First-principles data

* BiYbLi (Pnma, #62): r²SCAN+rVV10 plasma energy 0.87 eV, Fermi-surface rms average of vF 2.07 ×10⁵ m/s, figure of merit ρ0λ 156 ×10⁻¹⁶ Ω m², plasma frequency along the direction where it is lowest 0.74 eV, ħω_p (max) 0.98 eV, resistivity–mean free path product along the best axis 132 ×10⁻¹⁶ Ω m²
* InZn5Sr12 (Immm, #71): r²SCAN plasma energy 1.81 eV, Fermi-surface rms average of vF 2.75 ×10⁵ m/s, figure of merit ρ0λ 44.8 ×10⁻¹⁶ Ω m², plasma frequency along the direction where it is lowest 1.66 eV, ħω_p (max) 2.02 eV, resistivity–mean free path product along the best axis 35.7 ×10⁻¹⁶ Ω m²
* Pt8Nb (I4/mmm, #139): r²SCAN plasma energy 5.70 eV, Fermi-surface rms average of vF 4.72 ×10⁵ m/s, figure of merit ρ0λ 8.31 ×10⁻¹⁶ Ω m², plasma frequency along the direction where it is lowest 5.60 eV, ħω_p (max) 5.89 eV, resistivity–mean free path product along the best axis 7.88 ×10⁻¹⁶ Ω m²
* Ga2Pd5Sc (I4/mmm, #139): r²SCAN plasma energy 3.84 eV, Fermi-surface rms average of vF 6.17 ×10⁵ m/s, figure of merit ρ0λ 22.0 ×10⁻¹⁶ Ω m², plasma frequency along the direction where it is lowest 3.07 eV, ħω_p (max) 4.17 eV, resistivity–mean free path product along the best axis 18.5 ×10⁻¹⁶ Ω m²
* PtFr4O4 (I4/m, #87): r²SCAN+rVV10 plasma energy 1.17 eV, Fermi-surface rms average of vF 1.97 ×10⁵ m/s, figure of merit ρ0λ 70.9 ×10⁻¹⁶ Ω m², plasma frequency along the direction where it is lowest 0.45 eV, ħω_p (max) 1.92 eV, resistivity–mean free path product along the best axis 26.3 ×10⁻¹⁶ Ω m²
* Al4PdLa (Pmma, #51): r²SCAN plasma energy 2.97 eV, Fermi-surface rms average of vF 3.82 ×10⁵ m/s, figure of merit ρ0λ 23.1 ×10⁻¹⁶ Ω m², plasma frequency along the direction where it is lowest 2.59 eV, ħω_p (max) 3.19 eV, resistivity–mean free path product along the best axis 18.5 ×10⁻¹⁶ Ω m²
* AlZn3Pd4Sr2 (P-4m2, #115): r²SCAN plasma energy 4.44 eV, Fermi-surface rms average of vF 5.96 ×10⁵ m/s, figure of merit ρ0λ 16.6 ×10⁻¹⁶ Ω m², plasma frequency along the direction where it is lowest 3.70 eV, ħω_p (max) 4.77 eV, resistivity–mean free path product along the best axis 14.5 ×10⁻¹⁶ Ω m²
* YLaGe (I4/mmm, #139): r²SCAN plasma energy 2.25 eV, Fermi-surface rms average of vF 3.00 ×10⁵ m/s, figure of merit ρ0λ 30.6 ×10⁻¹⁶ Ω m², plasma frequency along the direction where it is lowest 1.13 eV, ħω_p (max) 2.63 eV, resistivity–mean free path product along the best axis 22.4 ×10⁻¹⁶ Ω m²